Ir1 O2 (P4_2/mnm), migration of the Cl interstitial, in its stable configuration Cl displaces O and occupies its site, along [001], where diffusion is fastest, Cl2 pressure of 1 bar, dilute limit assumed, compound formation neglected
functional: r2SCAN + harmonic transition-state theory
remark: not checked against measurements; one saddle of the network is mostly a move of host atoms, with an assumed prefactor; an unconverged hop may be higher; a lower path may have been missed; reaching this path from the most stable site may cost more
log10 permeability in atoms/(m·s) at 100 °C: -75.1
log10 permeability in atoms/(m·s) at 400 °C: -33.9
log10 permeability in atoms/(m·s) at 800 °C: -14.8

Si2 Ti1 (Cmcm), migration of the S interstitial, via kick-out of Si by S, along the fastest direction [001], p(S2) = 1 bar, assuming a dilute solution and no compound formation
functional: RPBE + harmonic transition-state theory on rescaled r2SCAN geometries and vibrations
remark: not checked against measurements; an unconverged hop may be higher
log10 permeability in atoms/(m·s) at 100 °C: -49.9
log10 permeability in atoms/(m·s) at 400 °C: -19.9
log10 permeability in atoms/(m·s) at 800 °C: -5.9

ZrC (Fm-3m), O migration by the interstitial mechanism, at rest O takes a site of C and pushes that atom out, under 1 bar each of H2O and H2, as if the solution stayed dilute and no compound formed
functional: r2SCAN+rVV10 + harmonic transition-state theory on rescaled r2SCAN geometries and vibrations
remark: not checked against measurements; reaching this path from the most stable site may cost more
log10 permeability in atoms/(m·s) at 100 °C: -22.9
log10 permeability in atoms/(m·s) at 400 °C: -3.5
log10 permeability in atoms/(m·s) at 800 °C: 5.6

N1 Zr1 (Fm-3m), migration of the O interstitial, H2O and H2 partial pressures of 1 bar each, dilute-solution approximation, compound formation neglected
functional: PBEsol + harmonic transition-state theory on rescaled r2SCAN geometries and vibrations
remark: not checked against measurements
log10 permeability in atoms/(m·s) at 100 °C: -40.4
log10 permeability in atoms/(m·s) at 400 °C: -13.2
log10 permeability in atoms/(m·s) at 800 °C: -0.4

Al3 Ti1 (I4/mmm), migration of the Ar interstitial, Ar replacing Al at rest, the Al atom expelled, fastest in-plane direction of (001), under 1 bar of Ar gas, ideal dilute solution, no compound phase
functional: RPBE + harmonic transition-state theory on rescaled r2SCAN geometries and vibrations
remark: not checked against measurements; the lowest interstitial has a host atom off its site, which may take a high barrier to reach; in the undisturbed crystal it would dissolve less, bind to vacancies much more strongly and perhaps move faster; one saddle of the network is mostly a move of host atoms, with an assumed prefactor; reaching this path from the most stable site may cost more
log10 permeability in atoms/(m·s) at 100 °C: -114.9
log10 permeability in atoms/(m·s) at 400 °C: -56.7
log10 permeability in atoms/(m·s) at 800 °C: -29.6

B2 Hf1 (P6/mmm), migration of the O interstitial, fastest diffusion direction [001], 1 bar O2, dilute limit assumed, compound formation neglected
functional: RPBE + harmonic transition-state theory on rescaled r2SCAN geometries and vibrations
remark: not checked against measurements
log10 permeability in atoms/(m·s) at 100 °C: -26.3
log10 permeability in atoms/(m·s) at 400 °C: -6.5
log10 permeability in atoms/(m·s) at 800 °C: 2.7

Hf1 N1 (Fm-3m), migration of the Cl interstitial, ground state Cl on a N site with the N atom pushed out, 1 bar each of HCl and H2, dilute limit, no compound formation
functional: r2SCAN+rVV10 + harmonic transition-state theory on rescaled r2SCAN geometries and vibrations
remark: not checked against measurements; the small cell strains the interstitial, raising its energy; the small cell strains the saddle, raising its energy
log10 permeability in atoms/(m·s) at 100 °C: -122.7
log10 permeability in atoms/(m·s) at 400 °C: -60.5
log10 permeability in atoms/(m·s) at 800 °C: -31.5

Ir (Fm-3m), Ar migration by the interstitial mechanism, under 1 bar of Ar, as if the solution stayed dilute and no compound formed
functional: RPBE + harmonic transition-state theory on rescaled r2SCAN geometries and vibrations
remark: not checked against measurements; the small cell strains the interstitial, raising its energy; the small cell strains the saddle, raising its energy
log10 permeability in atoms/(m·s) at 100 °C: -206.6
log10 permeability in atoms/(m·s) at 400 °C: -107.6
log10 permeability in atoms/(m·s) at 800 °C: -61.6

Ni1 Si2 (Fm-3m), migration of the C interstitial, CH4 and H2 partial pressures of 1 bar each, dilute-solution approximation, compound formation neglected
functional: r2SCAN + harmonic transition-state theory
remark: not checked against measurements
log10 permeability in atoms/(m·s) at 100 °C: -38.6
log10 permeability in atoms/(m·s) at 400 °C: -8.9
log10 permeability in atoms/(m·s) at 800 °C: 5.2

Al2 Pt1 (Fm-3m), migration of the I interstitial, ground state I on a Pt site with the Pt atom pushed out, 1 bar each of HI and H2, dilute limit, no compound formation
functional: RPBE + harmonic transition-state theory on rescaled r2SCAN geometries and vibrations
remark: not checked against measurements; the lowest interstitial has a host atom off its site, which may take a high barrier to reach; in the undisturbed crystal it would dissolve less, bind to vacancies much more strongly and perhaps move faster
log10 permeability in atoms/(m·s) at 100 °C: -47.3
log10 permeability in atoms/(m·s) at 400 °C: -18.2
log10 permeability in atoms/(m·s) at 800 °C: -4.7

N1 Ta1 (P-6m2), migration of the P interstitial, P on the N site with that N atom displaced, fastest direction, in the (001) plane, 1 bar each of PH3 and H2, dilute limit, no compound formation
functional: PBEsol + harmonic transition-state theory on rescaled r2SCAN geometries and vibrations
remark: not checked against measurements; the small cell strains the interstitial, raising its energy; the small cell strains the saddle, raising its energy; a lower path may have been missed
log10 permeability in atoms/(m·s) at 100 °C: -118.5
log10 permeability in atoms/(m·s) at 400 °C: -55.4
log10 permeability in atoms/(m·s) at 800 °C: -26.1

RuTi (Pm-3m), N migration by the interstitial mechanism, under 1 bar of N2, as if the solution stayed dilute and no compound formed
functional: PBEsol + harmonic transition-state theory on rescaled r2SCAN geometries and vibrations
remark: not checked against measurements; beyond the dilute limit, so only a formal value
log10 permeability in atoms/(m·s) at 100 °C: -2.6
log10 permeability in atoms/(m·s) at 400 °C: 6.6